Relaxed structures from a DFT study of Ru at the Σ7 (111) twist grain boundary in fcc Cu

They can include metastable forms and reference structures, such as a clean host or a free molecule. Learned potentials proposed many of the starting structures, and made any amorphous part.

A periodic cell (Cu272Ru), relaxed in r2SCAN with the first 42 atoms held:
273
Lattice="10.0342 5.7932 0 -10.0342 5.7932 0 0.9193 1.8469 27.0566" pbc="T T T"
Cu -2.649 2.04 0.041
Cu -4.966 2.892 0.038
Cu 1.723 2.892 0.038
Cu -0.711 3.716 0.015
Cu 5.978 3.716 0.015
Cu -7.898 6.226 0.034
Cu -1.209 6.226 0.034
Cu 5.481 6.226 0.034
Cu -5.994 7.833 0.041
Cu 0.696 7.833 0.041
Cu -1.621 8.685 0.038
Cu 2.634 9.509 0.015
Cu -0.296 1.278 0.087
Cu -3.052 4.601 0.088
Cu 3.637 4.601 0.088
Cu -5.489 5.315 0.107
Cu 1.201 5.315 0.107
Cu 7.89 5.315 0.107
Cu -3.64 7.071 0.087
Cu 3.049 7.071 0.087
Cu 0.293 10.394 0.088
Cu 1.228 2.668 24.914
Cu -2.705 5.989 24.91
Cu 3.984 5.988 24.91
Cu -4.551 7.746 24.891
Cu 2.138 7.746 24.891
Cu 8.828 7.746 24.891
Cu -2.117 8.461 24.914
Cu 4.572 8.461 24.914
Cu 0.64 11.782 24.91
Cu 3.565 3.552 24.982
Cu -0.69 4.374 24.962
Cu -5.063 5.232 24.956
Cu 1.626 5.232 24.956
Cu -6.964 6.836 24.963
Cu -0.274 6.836 24.963
Cu 6.415 6.836 24.963
Cu 0.22 9.345 24.982
Cu 6.91 9.345 24.982
Cu -4.034 10.167 24.962
Cu 2.655 10.167 24.962
Cu -1.718 11.024 24.956
Cu 2.634 1.784 2.119
Cu 0.252 2.63 2.11
Cu -2.137 3.433 2.107
Cu 4.552 3.433 2.108
Cu -4.519 4.262 2.133
Cu 2.17 4.264 2.134
Cu -6.938 5.096 2.114
Cu -0.249 5.096 2.114
Cu 6.441 5.096 2.115
Cu -9.315 5.941 2.13
Cu -2.624 5.94 2.129
Cu 4.065 5.94 2.129
Cu -5.02 6.749 2.133
Cu 1.67 6.748 2.132
Cu 8.358 6.748 2.133
Cu -0.71 7.578 2.12
Cu 5.979 7.577 2.119
Cu -3.093 8.423 2.111
Cu 3.596 8.423 2.109
Cu 1.208 9.227 2.108
Cu -1.175 10.057 2.133
Cu 1.2 1.513 4.182
Cu -1.186 2.336 4.179
Cu -3.572 3.157 4.182
Cu 3.116 3.158 4.183
Cu -5.966 3.992 4.18
Cu 0.723 3.992 4.179
Cu -1.668 4.816 4.18
Cu 5.02 4.815 4.178
Cu -4.054 5.644 4.186
Cu 2.635 5.644 4.19
Cu 9.324 5.645 4.189
Cu -6.447 6.47 4.183
Cu 0.243 6.47 4.183
Cu 6.932 6.469 4.185
Cu -2.143 7.305 4.181
Cu 4.545 7.305 4.18
Cu -4.53 8.129 4.181
Cu 2.159 8.128 4.178
Cu -0.228 8.952 4.184
Cu -2.621 9.786 4.183
Cu 1.676 10.61 4.177
Cu -0.235 1.23 6.244
Cu 1.676 2.883 6.245
Cu -0.711 3.711 6.245
Cu -3.1 4.535 6.243
Cu 3.589 4.533 6.245
Cu -5.488 5.365 6.244
Cu 1.2 5.362 6.247
Cu -7.88 6.193 6.241
Cu -1.187 6.193 6.242
Cu 5.499 6.191 6.24
Cu -3.576 7.021 6.241
Cu 3.111 7.021 6.244
Cu -5.967 7.847 6.245
Cu 0.723 7.845 6.244
Cu 7.414 7.846 6.246
Cu -1.666 8.674 6.247
Cu 5.023 8.675 6.242
Cu -4.057 9.504 6.246
Cu 2.632 9.504 6.24
Cu 0.244 10.33 6.242
Cu 7.891 5.365 6.25
Cu 0.239 2.605 8.311
Cu -2.147 3.429 8.309
Cu 4.54 3.427 8.313
Cu -4.534 4.252 8.303
Cu 2.155 4.251 8.311
Cu -6.922 5.087 8.3
Cu -0.232 5.086 8.309
Cu 6.457 5.088 8.308
Cu -2.62 5.913 8.296
Cu 4.065 5.909 8.297
Cu -5.009 6.742 8.302
Cu 1.679 6.737 8.306
Cu 8.369 6.742 8.314
Cu -7.404 7.567 8.305
Cu -0.71 7.564 8.311
Cu 5.978 7.564 8.302
Cu -3.105 8.397 8.308
Cu 3.583 8.398 8.302
Cu 1.194 9.221 8.302
Cu -1.189 10.045 8.309
Cu 0.718 11.707 8.297
Cu -4.048 5.622 10.347
Cu 4.535 7.29 10.347
Cu 1.68 10.602 10.346
Cu 1.19 1.498 10.361
Cu -1.194 2.331 10.387
Cu -3.583 3.133 10.374
Cu 3.103 3.137 10.384
Cu 0.722 3.979 10.375
Cu -1.66 4.808 10.361
Cu 5.031 4.806 10.36
Cu 2.637 5.618 10.363
Cu -6.43 6.467 10.362
Cu 0.261 6.459 10.379
Cu 6.95 6.463 10.377
Cu -2.153 7.294 10.357
Cu -4.54 8.122 10.384
Cu 2.145 8.12 10.369
Cu -0.239 8.928 10.381
Cu -2.622 9.773 10.372
Cu 4.067 9.773 10.36
Cu -0.709 11.412 10.363
Cu -3.042 4.484 12.405
Cu 3.65 4.493 12.413
Cu -5.457 5.344 12.426
Cu -7.866 6.238 12.384
Cu -1.19 6.238 12.388
Cu 5.504 6.237 12.381
Cu -3.616 6.961 12.4
Cu 3.063 6.96 12.398
Cu 9.761 6.955 12.409
Cu 4.972 8.658 12.438
Cu 2.646 9.515 12.42
Cu 0.301 10.282 12.407
Cu 1.63 2.873 12.457
Cu -0.687 3.724 12.454
Cu 1.22 5.333 12.462
Cu 7.911 5.334 12.463
Cu 0.715 7.841 12.476
Cu 7.412 7.841 12.477
Cu -5.968 7.85 12.474
Cu -1.715 8.668 12.457
Cu -4.031 9.518 12.454
Cu 2.627 2.397 14.602
Cu -1.738 3.256 14.591
Cu 0.691 4.074 14.573
Cu 3.026 4.941 14.642
Cu -3.622 4.973 14.641
Cu -5.509 6.592 14.582
Cu 1.184 6.575 14.592
Cu 7.876 6.579 14.592
Cu -3.078 7.439 14.644
Cu -0.717 8.186 14.6
Cu 5.987 8.185 14.597
Cu -5.087 9.049 14.589
Cu 1.595 9.039 14.581
Cu -2.654 9.868 14.571
Ru 4.035 9.869 14.566
Cu -0.322 10.746 14.636
Cu 0.256 1.65 14.651
Cu -1.216 5.682 14.669
Cu 5.464 5.673 14.663
Cu 3.607 7.388 14.65
Cu 2.079 11.497 14.673
Cu -0.27 2.996 16.677
Cu 2.117 3.798 16.674
Cu -2.182 4.628 16.7
Cu 4.501 4.631 16.694
Cu -6.469 5.472 16.694
Cu 0.228 5.459 16.682
Cu 6.919 5.46 16.674
Cu -4.087 6.306 16.687
Cu 2.602 6.296 16.694
Cu 9.299 6.301 16.689
Cu -8.383 7.122 16.702
Cu -1.693 7.112 16.694
Cu 5.004 7.114 16.695
Cu -5.996 7.947 16.679
Cu 0.688 7.939 16.679
Cu 7.388 7.94 16.68
Cu -3.617 8.789 16.67
Cu 3.066 8.774 16.69
Cu -1.227 9.59 16.667
Cu 5.477 9.592 16.688
Cu 1.153 10.416 16.695
Cu 1.169 2.71 18.748
Cu 3.557 3.532 18.749
Cu 5.951 4.365 18.744
Cu 1.652 5.189 18.748
Cu -0.262 6.843 18.75
Cu 6.43 6.844 18.747
Cu -4.564 7.677 18.743
Cu 8.817 7.676 18.746
Cu -2.177 8.502 18.742
Cu 0.212 9.322 18.748
Cu -1.691 10.982 18.742
Cu -3.129 3.531 18.757
Cu -0.738 4.364 18.751
Cu -5.036 5.192 18.75
Cu -2.654 6.017 18.751
Cu 4.04 6.019 18.752
Cu -6.951 6.846 18.755
Cu 2.124 7.672 18.752
Cu 4.515 8.501 18.75
Cu 2.604 10.155 18.752
Cu 0.695 11.807 18.752
Cu -1.695 3.258 20.818
Cu 0.697 4.093 20.812
Cu -3.605 4.916 20.819
Cu 3.086 4.917 20.814
Cu -1.22 5.739 20.813
Cu 5.472 5.74 20.813
Cu -5.521 6.576 20.812
Cu 1.166 6.573 20.815
Cu 7.858 6.574 20.808
Cu -3.13 7.4 20.806
Cu 3.56 7.4 20.809
Cu 10.25 7.398 20.805
Cu -7.433 8.23 20.819
Cu -0.745 8.227 20.813
Cu 5.946 8.227 20.817
Cu -5.041 9.053 20.81
Cu 1.647 9.052 20.815
Cu -2.647 9.886 20.807
Cu 4.042 9.886 20.813
Cu -0.261 10.708 20.815
Cu 2.126 11.533 20.816
Cu -0.245 2.996 22.864
Cu 2.135 3.829 22.89
Cu -2.165 4.63 22.888
Cu 4.525 4.629 22.885
Cu 0.214 5.474 22.879
Cu 6.907 5.474 22.876
Cu -4.092 6.305 22.865
Cu 2.598 6.305 22.865
Cu -8.386 7.113 22.869
Cu -1.696 7.113 22.868
Cu 4.993 7.113 22.869
Cu -6.009 7.958 22.883
Cu 0.679 7.957 22.883
Cu 7.369 7.957 22.883
Cu -3.591 8.791 22.862
Cu 3.097 8.79 22.864
Cu -1.21 9.62 22.888
Cu 5.48 9.62 22.89
Cu 1.18 10.423 22.887
Cu 3.562 11.269 22.878
Cu -0.748 12.098 22.863

A periodic cell (Cu272Ru), relaxed in r2SCAN with the first 42 atoms held:
273
Lattice="10.0342 5.7932 0 -10.0342 5.7932 0 0.9193 1.8469 27.0566" pbc="T T T"
Cu -2.649 2.04 0.041
Cu -4.966 2.892 0.038
Cu 1.723 2.892 0.038
Cu -0.711 3.716 0.015
Cu 5.978 3.716 0.015
Cu -7.898 6.226 0.034
Cu -1.209 6.226 0.034
Cu 5.481 6.226 0.034
Cu -5.994 7.833 0.041
Cu 0.696 7.833 0.041
Cu -1.621 8.685 0.038
Cu 2.634 9.509 0.015
Cu -0.296 1.278 0.087
Cu -3.052 4.601 0.088
Cu 3.637 4.601 0.088
Cu -5.489 5.315 0.107
Cu 1.201 5.315 0.107
Cu 7.89 5.315 0.107
Cu -3.64 7.071 0.087
Cu 3.049 7.071 0.087
Cu 0.293 10.394 0.088
Cu 1.228 2.668 24.914
Cu -2.705 5.989 24.91
Cu 3.984 5.988 24.91
Cu -4.551 7.746 24.891
Cu 2.138 7.746 24.891
Cu 8.828 7.746 24.891
Cu -2.117 8.461 24.914
Cu 4.572 8.461 24.914
Cu 0.64 11.782 24.91
Cu 3.565 3.552 24.982
Cu -0.69 4.374 24.962
Cu -5.063 5.232 24.956
Cu 1.626 5.232 24.956
Cu -6.964 6.836 24.963
Cu -0.274 6.836 24.963
Cu 6.415 6.836 24.963
Cu 0.22 9.345 24.982
Cu 6.91 9.345 24.982
Cu -4.034 10.167 24.962
Cu 2.655 10.167 24.962
Cu -1.718 11.024 24.956
Cu 2.634 1.785 2.12
Cu 0.252 2.63 2.112
Cu -2.137 3.433 2.108
Cu 4.552 3.434 2.107
Cu -4.52 4.264 2.134
Cu 2.169 4.263 2.133
Cu -6.938 5.095 2.115
Cu -0.249 5.096 2.115
Cu 6.44 5.096 2.115
Cu -9.314 5.941 2.13
Cu -2.625 5.942 2.13
Cu 4.065 5.941 2.131
Cu -5.021 6.748 2.133
Cu 1.67 6.748 2.132
Cu 8.359 6.749 2.133
Cu -0.711 7.578 2.119
Cu 5.979 7.578 2.119
Cu -3.092 8.424 2.111
Cu 3.597 8.423 2.11
Cu 1.208 9.227 2.108
Cu -1.176 10.057 2.134
Cu 1.201 1.512 4.183
Cu -1.185 2.336 4.181
Cu -3.573 3.16 4.184
Cu 3.117 3.16 4.183
Cu -5.966 3.993 4.181
Cu 0.723 3.993 4.182
Cu -1.669 4.817 4.178
Cu 5.02 4.817 4.18
Cu -4.054 5.646 4.19
Cu 2.635 5.645 4.189
Cu 9.324 5.646 4.189
Cu -6.447 6.47 4.184
Cu 0.242 6.471 4.183
Cu 6.932 6.471 4.184
Cu -2.144 7.306 4.182
Cu 4.546 7.306 4.182
Cu -4.53 8.13 4.179
Cu 2.16 8.128 4.179
Cu -0.227 8.953 4.183
Cu -2.622 9.787 4.183
Cu 1.676 10.61 4.18
Cu -0.234 1.229 6.245
Cu 1.678 2.883 6.245
Cu -0.712 3.712 6.246
Cu -3.1 4.537 6.245
Cu 3.589 4.537 6.247
Cu -5.488 5.366 6.247
Cu 1.199 5.367 6.246
Cu 7.89 5.367 6.249
Cu -7.879 6.194 6.244
Cu -1.19 6.194 6.242
Cu 5.499 6.196 6.242
Cu -3.578 7.023 6.245
Cu 3.112 7.022 6.245
Cu -5.966 7.848 6.247
Cu 0.723 7.848 6.245
Cu 7.413 7.848 6.246
Cu -1.666 8.678 6.244
Cu 5.023 8.677 6.247
Cu -4.058 9.506 6.244
Cu 2.633 9.505 6.241
Cu 0.244 10.33 6.245
Cu 0.239 2.605 8.307
Cu -2.149 3.429 8.313
Cu 4.541 3.431 8.313
Cu -4.533 4.255 8.308
Cu 2.153 4.254 8.306
Cu -6.921 5.088 8.303
Cu -0.232 5.09 8.307
Cu 6.455 5.092 8.305
Cu -2.625 5.913 8.3
Cu 4.067 5.914 8.302
Cu -5.009 6.743 8.312
Cu 1.68 6.743 8.309
Cu 8.368 6.744 8.313
Cu -7.401 7.568 8.311
Cu -0.712 7.567 8.305
Cu 5.979 7.568 8.311
Cu -3.106 8.401 8.304
Cu 3.583 8.4 8.306
Cu 1.196 9.224 8.308
Cu -1.19 10.048 8.308
Cu 0.72 11.708 8.301
Cu 1.186 1.501 10.36
Cu -1.196 2.333 10.388
Cu -3.585 3.138 10.386
Cu 3.103 3.139 10.382
Cu 0.721 3.98 10.368
Cu -1.659 4.81 10.358
Cu 5.03 4.813 10.362
Cu -4.052 5.619 10.364
Cu 2.637 5.619 10.357
Cu -6.43 6.463 10.376
Cu 0.26 6.464 10.373
Cu 6.949 6.465 10.38
Cu -2.159 7.294 10.351
Cu 4.532 7.297 10.357
Cu -4.539 8.126 10.383
Cu 2.149 8.126 10.379
Cu -0.242 8.93 10.376
Cu -2.627 9.779 10.365
Cu 4.07 9.777 10.366
Cu 1.685 10.605 10.352
Cu -0.711 11.414 10.361
Cu -3.036 4.49 12.413
Cu 3.649 4.492 12.409
Cu 1.225 5.329 12.448
Cu -7.878 6.24 12.384
Cu -1.185 6.243 12.38
Cu 5.5 6.248 12.388
Cu -3.621 6.958 12.404
Cu 3.067 6.96 12.401
Cu 9.754 6.957 12.409
Cu -1.725 8.669 12.436
Cu 2.662 9.527 12.434
Cu 0.304 10.283 12.402
Cu 1.63 2.873 12.454
Cu -0.685 3.727 12.452
Cu -5.467 5.337 12.46
Cu 7.91 5.335 12.46
Cu -5.969 7.846 12.475
Cu 0.721 7.847 12.468
Cu 7.41 7.846 12.48
Cu 4.973 8.671 12.456
Cu -4.033 9.521 12.452
Cu 0.273 1.64 14.645
Cu 2.634 2.396 14.595
Cu -1.742 3.256 14.588
Cu 0.69 4.072 14.564
Cu -3.656 4.964 14.636
Cu 3.031 4.955 14.632
Cu -5.501 6.584 14.586
Cu 1.187 6.571 14.564
Cu 7.878 6.584 14.59
Cu -3.079 7.441 14.639
Cu 3.62 7.433 14.641
Cu -0.722 8.195 14.567
Cu 5.978 8.188 14.597
Cu -5.089 9.049 14.585
Cu 1.613 9.057 14.561
Cu -2.654 9.875 14.565
Cu 4.044 9.87 14.563
Cu -0.312 10.759 14.63
Cu -1.232 5.677 14.661
Cu 5.459 5.677 14.664
Cu 2.123 11.475 14.66
Cu -0.271 2.99 16.669
Cu 2.123 3.799 16.663
Cu -2.188 4.626 16.691
Cu 4.508 4.624 16.691
Cu 0.226 5.436 16.671
Cu -6.457 5.465 16.671
Cu 6.917 5.467 16.672
Cu -4.089 6.304 16.684
Cu 2.63 6.289 16.684
Cu 9.296 6.308 16.686
Cu -8.373 7.123 16.691
Cu -1.712 7.108 16.688
Cu 5.01 7.117 16.691
Cu -5.995 7.944 16.675
Ru 0.696 7.944 16.675
Cu 7.386 7.945 16.678
Cu -3.618 8.79 16.667
Cu 3.102 8.797 16.667
Cu -1.242 9.61 16.661
Cu 5.474 9.596 16.665
Cu 1.162 10.449 16.688
Cu 1.171 2.714 18.739
Cu -3.132 3.531 18.749
Cu 3.557 3.532 18.745
Cu -0.742 4.361 18.746
Cu 5.956 4.364 18.744
Cu -5.038 5.188 18.741
Cu 1.655 5.191 18.742
Cu -6.947 6.843 18.745
Cu 6.435 6.844 18.749
Cu -4.561 7.679 18.741
Cu 8.818 7.679 18.745
Cu -2.174 8.504 18.739
Cu 4.522 8.502 18.744
Cu 2.607 10.157 18.743
Cu -1.69 10.989 18.744
Cu -2.657 6.015 18.752
Cu 4.048 6.013 18.752
Cu -0.271 6.833 18.768
Cu 2.146 7.672 18.767
Cu 0.21 9.341 18.769
Cu 0.697 11.819 18.752
Cu -1.696 3.259 20.813
Cu 0.699 4.095 20.807
Cu -3.606 4.915 20.815
Cu 3.086 4.917 20.812
Cu -1.221 5.735 20.82
Cu 5.475 5.739 20.813
Cu -5.52 6.575 20.807
Cu 1.169 6.573 20.815
Cu 7.86 6.575 20.81
Cu -3.128 7.4 20.802
Cu 3.567 7.399 20.814
Cu 10.252 7.403 20.805
Cu -7.432 8.229 20.811
Cu -0.745 8.228 20.819
Cu 5.947 8.227 20.815
Cu -5.04 9.053 20.809
Cu 1.65 9.054 20.818
Cu -2.645 9.885 20.806
Cu 4.042 9.886 20.806
Cu -0.26 10.715 20.822
Cu 2.127 11.533 20.81
Cu -0.246 2.998 22.86
Cu 2.136 3.826 22.888
Cu -2.166 4.628 22.89
Cu 4.525 4.63 22.884
Cu 0.217 5.474 22.878
Cu 6.908 5.474 22.875
Cu -4.091 6.305 22.862
Cu 2.598 6.304 22.865
Cu -8.385 7.114 22.866
Cu -1.698 7.113 22.869
Cu 4.996 7.112 22.873
Cu -6.009 7.958 22.88
Cu 0.68 7.958 22.885
Cu 7.369 7.957 22.882
Cu -3.592 8.79 22.861
Cu 3.099 8.79 22.864
Cu -1.21 9.62 22.89
Cu 5.478 9.619 22.887
Cu 1.181 10.424 22.888
Cu 3.562 11.269 22.877
Cu -0.747 12.1 22.867

A periodic cell (Cu272Ru), relaxed in r2SCAN with the first 42 atoms held:
273
Lattice="10.0342 5.7932 0 -10.0342 5.7932 0 0.9193 1.8469 27.0566" pbc="T T T"
Cu -2.649 2.04 0.041
Cu -4.966 2.892 0.038
Cu 1.723 2.892 0.038
Cu -0.711 3.716 0.015
Cu 5.978 3.716 0.015
Cu -7.898 6.226 0.034
Cu -1.209 6.226 0.034
Cu 5.481 6.226 0.034
Cu -5.994 7.833 0.041
Cu 0.696 7.833 0.041
Cu -1.621 8.685 0.038
Cu 2.634 9.509 0.015
Cu -0.296 1.278 0.087
Cu -3.052 4.601 0.088
Cu 3.637 4.601 0.088
Cu -5.489 5.315 0.107
Cu 1.201 5.315 0.107
Cu 7.89 5.315 0.107
Cu -3.64 7.071 0.087
Cu 3.049 7.071 0.087
Cu 0.293 10.394 0.088
Cu 1.228 2.668 24.914
Cu -2.705 5.989 24.91
Cu 3.984 5.988 24.91
Cu -4.551 7.746 24.891
Cu 2.138 7.746 24.891
Cu 8.828 7.746 24.891
Cu -2.117 8.461 24.914
Cu 4.572 8.461 24.914
Cu 0.64 11.782 24.91
Cu 3.565 3.552 24.982
Cu -0.69 4.374 24.962
Cu -5.063 5.232 24.956
Cu 1.626 5.232 24.956
Cu -6.964 6.836 24.963
Cu -0.274 6.836 24.963
Cu 6.415 6.836 24.963
Cu 0.22 9.345 24.982
Cu 6.91 9.345 24.982
Cu -4.034 10.167 24.962
Cu 2.655 10.167 24.962
Cu -1.718 11.024 24.956
Cu 2.635 1.785 2.12
Cu 0.252 2.63 2.112
Cu -2.137 3.43 2.107
Cu 4.552 3.433 2.108
Cu -4.518 4.264 2.133
Cu 2.17 4.262 2.135
Cu -6.938 5.096 2.115
Cu -0.248 5.095 2.114
Cu 6.44 5.095 2.114
Cu -9.313 5.94 2.129
Cu -2.623 5.941 2.129
Cu 4.066 5.94 2.13
Cu -5.02 6.748 2.134
Cu 1.67 6.748 2.132
Cu 8.359 6.747 2.133
Cu -0.71 7.577 2.119
Cu 5.977 7.578 2.118
Cu -3.092 8.423 2.109
Cu 3.596 8.423 2.11
Cu 1.209 9.226 2.107
Cu -1.175 10.056 2.133
Cu 1.203 1.511 4.183
Cu -1.184 2.332 4.181
Cu -3.571 3.158 4.182
Cu 3.118 3.158 4.185
Cu -5.964 3.994 4.179
Cu 0.725 3.991 4.184
Cu -1.668 4.812 4.174
Cu 5.021 4.815 4.181
Cu -4.052 5.646 4.19
Cu 2.635 5.644 4.19
Cu 9.325 5.644 4.187
Cu -6.446 6.47 4.187
Cu 0.244 6.468 4.183
Cu 6.93 6.471 4.179
Cu -2.143 7.305 4.181
Cu 4.545 7.306 4.184
Cu -4.529 8.128 4.18
Cu 2.16 8.128 4.178
Cu -0.227 8.951 4.181
Cu -2.621 9.785 4.179
Cu 1.677 10.609 4.178
Cu -0.23 1.225 6.247
Cu 1.68 2.88 6.248
Cu -0.71 3.707 6.243
Cu -3.099 4.533 6.243
Cu 3.589 4.534 6.247
Cu -5.485 5.366 6.248
Cu 7.888 5.368 6.241
Cu -7.877 6.19 6.247
Cu -1.19 6.186 6.235
Cu 5.498 6.192 6.242
Cu -3.575 7.023 6.246
Cu 3.111 7.022 6.247
Cu -5.963 7.846 6.249
Cu 0.725 7.844 6.242
Cu 7.414 7.846 6.244
Cu -1.666 8.676 6.241
Cu 5.025 8.675 6.243
Cu -4.054 9.505 6.246
Cu 2.638 9.504 6.239
Cu 0.247 10.329 6.241
Cu 1.201 5.364 6.251
Cu 0.242 2.6 8.31
Cu -2.146 3.427 8.309
Cu 4.545 3.428 8.315
Cu -4.53 4.252 8.307
Cu 2.158 4.251 8.312
Cu -6.912 5.092 8.308
Cu -0.227 5.077 8.305
Cu 6.453 5.09 8.307
Cu -2.622 5.906 8.298
Cu 4.065 5.914 8.304
Cu -5.002 6.743 8.314
Cu 1.684 6.741 8.313
Cu 8.369 6.745 8.309
Cu -0.713 7.548 8.292
Cu -7.398 7.564 8.312
Cu 5.98 7.566 8.307
Cu -3.102 8.399 8.308
Cu 3.592 8.4 8.306
Cu 1.212 9.226 8.299
Cu -1.198 10.056 8.294
Cu 0.724 11.703 8.306
Cu 1.197 1.505 10.363
Cu -1.193 2.339 10.386
Cu -3.58 3.136 10.383
Cu 3.109 3.136 10.388
Cu 0.728 3.974 10.378
Cu -1.658 4.806 10.361
Cu 5.028 4.813 10.364
Cu -4.056 5.611 10.365
Cu 2.641 5.612 10.368
Cu 0.27 6.434 10.381
Cu -6.419 6.468 10.382
Cu 6.955 6.468 10.378
Cu -2.178 7.276 10.359
Cu 4.546 7.292 10.36
Cu -4.541 8.127 10.39
Cu 2.179 8.113 10.389
Ru -0.239 8.931 10.4
Cu -2.644 9.784 10.38
Cu 4.074 9.772 10.376
Cu 1.71 10.617 10.371
Cu -0.706 11.438 10.37
Cu -3.032 4.491 12.414
Cu 3.659 4.49 12.418
Cu -1.178 6.248 12.387
Cu 5.518 6.242 12.389
Cu -7.864 6.258 12.398
Cu -3.624 6.95 12.414
Cu 3.084 6.954 12.41
Cu 9.759 6.975 12.411
Cu 1.636 2.884 12.463
Cu -0.682 3.735 12.457
Cu -5.468 5.333 12.467
Cu 1.232 5.337 12.475
Cu 7.921 5.335 12.468
Cu -5.963 7.848 12.487
Cu 0.738 7.841 12.509
Cu 7.415 7.846 12.482
Cu -1.728 8.664 12.487
Cu 4.982 8.67 12.457
Cu -4.032 9.518 12.465
Cu 2.667 9.517 12.464
Cu 0.331 10.311 12.456
Cu 2.626 2.39 14.605
Cu -1.746 3.252 14.591
Cu 0.686 4.072 14.577
Cu -3.665 4.96 14.636
Cu 3.024 4.956 14.638
Cu -5.513 6.578 14.596
Cu 1.183 6.575 14.608
Cu 7.869 6.579 14.594
Cu -3.08 7.438 14.649
Cu 3.606 7.437 14.65
Cu -0.714 8.185 14.616
Cu 5.973 8.187 14.602
Cu -5.092 9.044 14.595
Cu 1.602 9.043 14.604
Cu -2.663 9.87 14.584
Cu 4.033 9.868 14.574
Cu 0.263 1.634 14.652
Cu -1.237 5.675 14.665
Cu 5.452 5.676 14.666
Cu -0.326 10.749 14.667
Cu 2.1 11.461 14.666
Cu -0.274 2.994 16.67
Cu 2.115 3.8 16.668
Cu -2.192 4.627 16.694
Cu 4.499 4.628 16.692
Cu -6.466 5.461 16.677
Cu 0.225 5.459 16.679
Cu 6.915 5.461 16.679
Cu -4.086 6.303 16.688
Cu 2.607 6.302 16.695
Cu 9.29 6.307 16.7
Cu -8.38 7.114 16.698
Cu -1.692 7.111 16.697
Cu 4.998 7.115 16.692
Cu -5.998 7.941 16.68
Cu 0.691 7.942 16.687
Cu 7.38 7.942 16.679
Cu -3.621 8.787 16.679
Cu 3.074 8.789 16.677
Cu -1.231 9.589 16.679
Cu 5.462 9.593 16.666
Cu 1.153 10.419 16.702
Cu 1.167 2.711 18.744
Cu -3.136 3.531 18.748
Cu 3.554 3.532 18.746
Cu -0.741 4.363 18.746
Cu 5.948 4.365 18.747
Cu -5.038 5.19 18.744
Cu 1.651 5.191 18.745
Cu 6.427 6.844 18.748
Cu -4.566 7.675 18.747
Cu 2.126 7.678 18.746
Cu 8.814 7.681 18.748
Cu -2.179 8.501 18.746
Cu 4.514 8.502 18.743
Cu 2.604 10.158 18.748
Cu -1.693 10.983 18.748
Cu -2.653 6.016 18.753
Cu 4.04 6.017 18.754
Cu -6.95 6.844 18.75
Cu -0.262 6.843 18.75
Cu 0.209 9.325 18.755
Cu 0.692 11.811 18.755
Cu -1.699 3.261 20.814
Cu 0.696 4.094 20.81
Cu -3.607 4.915 20.815
Cu 3.083 4.915 20.815
Cu -1.22 5.739 20.812
Cu 5.471 5.74 20.816
Cu -5.523 6.574 20.812
Cu 1.167 6.575 20.81
Cu 7.856 6.575 20.809
Cu -3.132 7.399 20.807
Cu 3.559 7.4 20.806
Cu 10.248 7.401 20.806
Cu -7.435 8.228 20.815
Cu -0.747 8.227 20.816
Cu 5.943 8.228 20.815
Cu -5.044 9.053 20.811
Cu 1.646 9.053 20.815
Cu -2.65 9.886 20.811
Cu 4.041 9.886 20.809
Cu -0.261 10.709 20.819
Cu 2.125 11.533 20.813
Cu -0.247 2.997 22.862
Cu 2.134 3.827 22.889
Cu -2.166 4.631 22.887
Cu 4.524 4.63 22.886
Cu 0.216 5.476 22.877
Cu 6.906 5.476 22.878
Cu -4.093 6.304 22.864
Cu 2.596 6.305 22.863
Cu -8.387 7.113 22.868
Cu -1.698 7.113 22.868
Cu 4.991 7.114 22.869
Cu -6.01 7.957 22.882
Cu 0.678 7.958 22.883
Cu 7.368 7.957 22.883
Cu -3.593 8.79 22.863
Cu 3.098 8.79 22.862
Cu -1.211 9.62 22.889
Cu 5.479 9.62 22.889
Cu 1.18 10.423 22.888
Cu 3.56 11.268 22.877
Cu -0.749 12.099 22.864
